Simulation summary

At the ωB97M-V//r2SCAN+rVV10 level, the etch step (*N)SiF3 + NH3(g) → *NH + SiF3(NH2)(g) (NH3 breaking the last Si-N back bond; once the site has reacted with 2 HF) on β-Si3N4(0001) with 6.0 NH2 and 6.0 NH per nm² (1.50 nm² cell) (remark: not checked against measurements) shows an energy of adsorption before the reaction step (negative if bound) of -0.56 eV, an overall reaction energy, separated reactants to separated products of 0.25 eV and a minimum ΔE_rxn over the sites sampled (separated reactants → separated products) of 0.10 eV.
At the r2SCAN + Kubo-Greenwood on PBEsol geometries level, AuAl2 in amorphous form (melt-quench model, fixed atomic positions) (remark: this method missed its lab check on glasses; a learned potential made the glass) shows a residual dc resistivity of 82.2 μΩ cm.
According to r2SCAN, CuAl2 in I4/mcm (remark: not checked against measurements) has an area-normalized bulk ballistic conductance G_bal/A along [010] at room temperature of 0.928 ×10¹⁵ S/m².
At the r2SCAN+rVV10 level, defective SrHfO3 in the perovskite structure with 2 H_int and 1 strontium vacancy per 8-formula-unit cell (configuration: lowest-energy found, stress: none, space group: Pm, axes: pseudocubic (a ≤ b ≤ c)) (remark: not checked against measurements; includes local shifts around the defects) shows a mean polar displacement Δ_Hf along a of 0.047 angstrom, a b component of the average Hf polar displacement of 0.000 angstrom, a mean polar off-centring of hafnium along the c axis of 0.010 angstrom and an ionic polarization P_ion (nominal charges) of 6.3 μC/cm².
According to transition-state theory on rev-vdW-DF2//r2SCAN+rVV10, the reaction C (second layer) + Si (top layer) → C (top layer) + Si (second layer) (direct exchange between the top two layers; the two bonded atoms swap places directly, with no adatom or vacancy to help) on hydrogen-covered silicon (001)-2×1 surface with its in-plane lattice parameter changed by +1.5% (surface supercell of 2.44 nm²) (remark: not checked against measurements) has a log₁₀ of the first-order rate constant for barrier crossing at 400 °C, in s⁻¹ of -8.4, a log₁₀ of the first-order rate constant for barrier crossing at 600 °C, in s⁻¹ of -3.4, a log₁₀ of the first-order rate constant for barrier crossing at 800 °C, in s⁻¹ of -0.2 and a log₁₀ of the first-order rate constant for barrier crossing at 1000 °C, in s⁻¹ of 2.0.
According to ωB97M-V//ωB97X-D3(BJ), the gas-phase dissociation Mo(NMe2) → Mo + NMe2 (remark: not checked against measurements) has an energy required to break the bond at T = 0 K of 2.18 eV.
At the r2SCAN level, a Ga atom (neighbours O at 1.84, 1.86 and 1.92 Å; nearest metal In at 2.90 Å; 1.9 Å from the defect) with the most spin in its sphere at an O vacancy holding one H (charge 0; as H on metal; the missing O was bonded to 1 In and 2 Ga; nearest metals In at 1.8 Å, Ga at 1.9 Å, Ga at 2.4 Å, Zn at 2.8 Å and In at 3.0 Å) in a-InGaZnO (In:Ga:Zn = 2:3:1) (remark: a learned potential made the glass; this form is never the stable one in HSE06) shows a s-channel spin population in the atom's projector augmented-wave sphere of 0.082 electrons, a p-electron spin moment of the atom within its PAW sphere of 0.083 electrons and a net spin of d character in the atom's projector augmented-wave sphere of 0.007 electrons.
According to HSE06-D3(BJ)//r2SCAN+rVV10, the reaction Al(hfac)3* → Al vacancy + Al(hfac)3(g) at a top Al atom (originally bonded to 2 O and 2 F) on amorphous Al2O3 with 7.2 F per nm² (1.11 nm² cell) (remark: not checked against measurements; a state may be metastable; crowded by its periodic images; one patch of a glass that a learned potential made; the surface is metastable, as it has a lower form) has an energy required for desorption of the etch product of 1.24 eV.